Computed values

Ta2Ru (space group C2/m), +2.4% uniaxial strain along [100], other dimensions held by r²SCAN -> calculated band-gap energy 0.00 eV
rhombohedral InGa4Al2As7 (space group R3m) by SevenNet-0 (machine-learned potential) -> second-order elastic constant C44 20.99 GPa, Poisson's ratio from the Hill-averaged bulk and shear moduli 0.308, empirical Vickers hardness estimate 3.797 GPa, polycrystalline P-wave velocity 4.388 km s⁻¹, aggregate shear-wave velocity V_S 2.311 km s⁻¹, Debye characteristic temperature from elastic data 264.9 K
TaMo15 (space group Pm-3m), +0.5% biaxial strain in the (001) plane by r²SCAN+SOC -> average DOS within approximately ±0.4 eV of the Fermi level 0.563 states/eV per atom
PuRu2Si2 (space group Fmmm), +3.6% biaxial strain in the (001) plane by r²SCAN (remark: not the ground state) -> V/N 17.6 Å³ per atom
PdAgCu3 (space group C2/c) by HSE (remark: doubtful: it includes the strain energy of another functional's geometry) -> E_form -0.07 eV/atom
tetragonal ordered GeTe0.5Se0.5 (space group P4/mmm), uniaxial [110] strain of -0.5% by SCAN+rVV10 -> calculated band-gap energy 0.00 eV
trigonal CoAuCu4Sn6 (space group P-3m1), at p = 20 GPa by M06-SX -> calculated band-gap energy 0.00 eV
rhombohedral Zr4NbCN4 (space group R3m), (0001)-plane biaxial strain: +2.4% by r²SCAN -> V/N 12.4 Å³ per atom
monoclinic Te2O2SeS (space group Pm), (001)-plane biaxial strain: +1% by HSE06+D3 -> calculated band-gap energy 2.20 eV
HfS3 (space group P21/m) by rev-vdW-DF2 -> calculated band-gap energy 1.03 eV; vs lab value: optical gap = 1.95 eV (ZrSe3 type, diffuse reflectance spectroscopy)
cubic IrMgIn3 (space group Pm-3m) by LDA -> average DOS within approximately ±0.2 eV of the Fermi level 0.419 states/eV per atom
tetragonal Y5LiIn4 (space group P4/mmm), at p = 3 GPa by r²SCAN -> a-axis length 3.570 Å, unit-cell parameter c 19.58 Å, mass density 6.062 g/cm³, ⟨d_NN⟩ 3.179 Å, minimum first-shell distance around In 3.166 Å, maximum first-shell In–neighbour separation r_max 4.033 Å
MgAl2O4 (space group Cmcm) by optB88-vdW -> calculated band-gap energy 5.40 eV
KGa6 (space group Pm-3m) by SevenNet-l3i5 (machine-learned potential) -> V/N 33.6 Å³ per atom
rhombohedral CdBeSeTe (space group R3m) by r²SCAN (remark: without LO-TO splitting) -> highest optical phonon frequency at Γ 467 cm⁻¹
La2Y3LuO9 (space group P3m1) by r²SCAN -> E_form -3.80 eV/atom
Cu2CaGeTe4 (space group Aem2) by HSE -> calculated band-gap energy 0.00 eV
rhombohedral Nb2V3Mo (space group R-3m), (0001)-plane biaxial strain: -1% by mBEEF (remark: doubtful: the average over energy may be far from the value at the Fermi level itself, and can even change the other way) -> average DOS within approximately ±0.2 eV of the Fermi level 0.749 states/eV per atom
monoclinic Cs2InSb (space group P21/m), uniaxial [010] strain of +1% by RS-DDH -> calculated direct band gap 0.962 eV
tetragonal Mn4Co3Pt (space group P4/mmm) by GGA-PBEsol -> second-order elastic constant C11 316.6 GPa, second-order elastic constant C12 155.9 GPa, second-order elastic constant C13 161.8 GPa, second-order elastic constant C33 310.5 GPa, second-order elastic constant C44 129.1 GPa, Poisson's ratio from the Hill-averaged bulk and shear moduli 0.288
monoclinic Rh3ReAs4 (space group Pm), (001)-plane biaxial strain: +2% by r²SCAN -> average DOS within approximately ±0.2 eV of the Fermi level 0.553 states/eV per atom, E_strain 10.32 meV per atom, average in-plane stress (tensile positive) 4.965 GPa
MgGa6Al (space group P4/mmm), at 10 GPa by r²SCAN (remark: doubtful: the k-mesh, or the interpolation on it, may be too coarse) -> a-axis length 3.878 Å, unit-cell parameter c 8.223 Å, ⟨d_NN⟩ 2.742 Å, minimum first-shell distance around Mg 2.742 Å, maximum first-shell Mg–neighbour separation r_max 2.837 Å
rhombohedral HgMg3S3Te (space group R3m), same cell size and shape as HgCd3S3Te by r²SCAN -> ⟨d_NN⟩ 2.577 Å, mean distance between the magnesium site and the 4 closest atoms 2.591 Å
monoclinic C2H8FN4O4P (space group Cc), uniaxially strained by -1.5% along [001], zero transverse strain by DD-RSH-CAM -> calculated band-gap energy 9.57 eV
Cu3Ti-type Cu3Sn, uniaxial [010] strain of +2.4% by r²SCAN -> calculated band-gap energy 0.00 eV; vs lab value: unstrained Cu3Sn (phase not stated): band gap = 0 eV (a metal, no gap)
monoclinic In6AlAsP2Sb4 (space group Cm) by PET-MAD-S 1.6 (machine-learned potential) -> lowest optical phonon frequency at Γ (imaginary shown as negative) 35.83 cm⁻¹
tetragonal TaCrIr6 (space group P4/mmm) by PBEsol+DMFT -> largest long-lived d-shell local moment in the paramagnetic state 1.292 μ_B, max. instantaneous d moment 2.383 μ_B, quasi-particle mass in units of the bare band mass 1.757
tetragonal LaPtAs (space group I41md) by r²SCAN -> a-axis length 4.242 Å, unit-cell parameter c 15.16 Å, mass density 9.953 g/cm³, ⟨d_NN⟩ 2.734 Å
tetragonal Ta4CoFe3 (space group P4/mmm) by HSE -> net magnetization 0.62 μB per atom
tetragonal triuranium silicide, (100)-plane biaxial strain: +1.6% by HSE (remark: doubtful: the average over energy may be far from the value at the Fermi level itself, and can even change the other way) -> average DOS within approximately ±0.2 eV of the Fermi level 1.018 states/eV per atom
monoclinic InHfTi2N4 (space group P2/m), applied [001]–[010] shear of +4.5% by r²SCAN -> ⟨d_NN⟩ 2.170 Å, minimum first-shell distance around N 2.143 Å, maximum first-shell N–neighbour separation r_max 2.289 Å
rhombohedral Hf2Zr5C3N4 (space group R3m), at p = 4 GPa by BEEF-vdW -> average DOS within approximately ±0.4 eV of the Fermi level 0.245 states/eV per atom